Calculated properties

RbNaSe (space group P4/nmm); DFT-LDA; formation energy per atom -1.1 eV per atom
intermetallic SrCd2Al3 (space group P6/mmm, No. 191); PET-OMAD-S (machine-learned potential); formation energy per atom -0.1 eV per atom
wurtzite-stannite MgCu2SiS4; r2SCAN meta-GGA (remark: without LO-TO splitting); highest optical phonon frequency at Γ 516 cm-1
Mg2GeSiAs4 (space group I-4, No. 82); HSE06 hybrid DFT; calculated Eg (direct) 1.908 eV
intermetallic Ag3Cu (space group P63/mmc, No. 194); r2SCAN+rVV10; formation energy per atom 0.1 eV per atom
Zn2Hg4Se3S3 (space group P1); DFT (PBEsol); mean atomic volume 25 Å³/atom
Ca2IrH5 (space group I4mm); SOGGA; c13 27.89 GPa; c33 114.0 GPa; c44 37.60 GPa; Poisson's ratio (Voigt–Reuss–Hill average) 0.212; polycrystalline longitudinal elastic wave velocity vl 4.630 km/s; shear sound speed (polycrystalline) 2.799 km/s
Ba2ZnAsP (space group Ima2, No. 46); WC; mean atomic volume 29 Å³/atom
MgZn3S2Se2 (space group P3m1, No. 156), on the lattice of CdZn3S2Se2; PET-OMAD-S (machine-learned potential); minimum optical phonon frequency ω_min at the Γ point (imaginary modes negative) 42.60 cm-1
L12 VNi3 (space group Pm-3m); r2SCAN meta-GGA; formation energy per atom -0.2 eV per atom
intermetallic MoCu (space group Pmmn, No. 59); PET-MAD-S 1.6 (machine-learned potential); mean atomic volume 14 Å³/atom
SrCo2Si2 (strontium cobalt silicide) (space group I4/mmm, No. 139), on the lattice of SrCo2Ge2; HSE06 hybrid DFT; calculated band gap Eg 0.0 eV
GeHfN2O (space group Cm, No. 8); r2SCAN meta-GGA; formation energy per atom -1.3 eV per atom
intermetallic Ba2AuIn3 (space group Cm, No. 8), -3% biaxial strain in the (001) plane; r2SCAN meta-GGA; unit-cell parameter a 11.55 Å; b-axis lattice constant 4.914 Å; unit-cell parameter c 8.327 Å; D_calc 7.501 g/cc; average nearest-neighbor distance 3.072 Å; min. In–1NN distance 2.886 Å
PbHgS2 (lead mercury sulfide) (space group Pmc21, No. 26); r2SCAN meta-GGA; D_calc 6.552 g/cc; average nearest-neighbor distance 2.594 Å; unit-cell parameter a 4.169 Å; b-axis lattice constant 8.965 Å; unit-cell parameter c 6.400 Å; ⟨dNN⟩ (Pb site, 4-fold coordination) 2.909 Å
BaAl5 (space group P6/mmm); r2SCAN meta-GGA; mean atomic volume 23 Å³/atom
Li2InAlS2Se2 (space group C2, No. 5); HSE06 hybrid DFT; D_calc 3.423 g/cc; average nearest-neighbor distance 2.373 Å; unit-cell parameter a 8.166 Å; b-axis lattice constant 10.97 Å; unit-cell parameter c 5.725 Å; conventional unit-cell parameter β 134.4 °
Sr5Se4Te (space group I4/m, No. 87); r2SCAN+rVV10; mh* (harmonic average over directions) 0.446 m_0
CsCl-type RuAl, -1.5% biaxial strain in the (110) plane; HSE06 hybrid DFT; density of electronic states g(E) within roughly 0.2 eV on either side of the Fermi level 0.601 states/eV per atom; mean Fermi speed 6.923 10⁵ m/s; ΔE vs. the undeformed cell 8.284 meV atom⁻¹; average in-plane normal stress (+ tensile, − compressive) -6.865 GPa
Al4BAs5 (space group R3m); PET-MAD-S 1.6 (machine-learned potential) (remark: without LO-TO splitting); highest optical phonon frequency at Γ 618 cm-1
intermetallic VRu2Zn (space group P4/mmm, No. 123); MACE-MPA-0 (machine-learned potential); c44 118.1 GPa; Poisson's ratio (Voigt–Reuss–Hill average) 0.299; polycrystalline longitudinal elastic wave velocity vl 6.177 km/s; shear sound speed (polycrystalline) 3.309 km/s; Debye temperature (elastic) 460.1 K
intermetallic Nb2VIr (space group Ama2, No. 40); PET-MAD-S 1.6 (machine-learned potential); K0 192 GPa
Ba2NiGe (space group R3m), on the lattice of Ba2PdGe; r2SCAN+rVV10; calculated band gap Eg 0.0 eV
intermetallic Nb2CoIr3 (space group R-3m, No. 166); SevenNet-0 (machine-learned potential); formation energy per atom -0.4 eV per atom
Cs2SrCaAs2 (cesium strontium calcium arsenide) (space group P-4m2, No. 115); r2SCAN meta-GGA; mean electronic dielectric constant ε∞ 5.454; static refractive index n(0) averaged over directions 2.335
V3C2N (space group Immm, No. 71), +1% biaxial strain in the (001) plane; HSE06 hybrid DFT; calculated band gap Eg 0.0 eV
SrHOI (space group P63mc), at 1.5 GPa; DFT (PBEsol); calculated Eg (direct) 3.640 eV
Sc2CuAgSn2S6 (space group Cm), -1% uniaxial strain along [100]; DFT (PBEsol); calculated band gap Eg 0.5 eV
Ba4GeS5 (space group I4, No. 79), at 2 GPa; r2SCAN meta-GGA (remark: without LO-TO splitting); highest optical phonon frequency at Γ 302 cm-1
intermetallic PtIr2CuAl4 (space group P4mm, No. 99); DFT (PBEsol); minimum optical phonon frequency ω_min at the Γ point (imaginary modes negative) 65.89 cm-1; ρab (phonon-limited, 300 K) 16.45 μΩ cm; c-axis electron-phonon resistivity at 300 K 22.53 μΩ cm; dimensionless electron–phonon coupling λel-ph 0.379; mean free path of electrons at 300 K 17.36 nm
AuBPAs (space group Pmm2, No. 25); HSE06 hybrid DFT; density of electronic states g(E) within roughly 0.2 eV on either side of the Fermi level 0.163 states/eV per atom; mean Fermi speed 8.580 10⁵ m/s
Pb2GeSSe5 (space group P3m1, No. 156); DFT-LDA; mean atomic volume 23 Å³/atom